DFT results

With LDA, we obtain for TiIrRh2 in P4/mmm, #123 (remark: doubtful: it includes the strain energy of another functional's geometry) a ΔE_mix vs. Pm-3m TiIr3 and Pm-3m TiRh3 of -0.892 meV/atom.
Calculations on Ti2IrRh5 in I4/mmm, #139 with LDA (remark: doubtful: it includes the strain energy of another functional's geometry) yield a ΔE_mix vs. Pm-3m TiIr3 and Pm-3m TiRh3 of -2.225 meV/atom.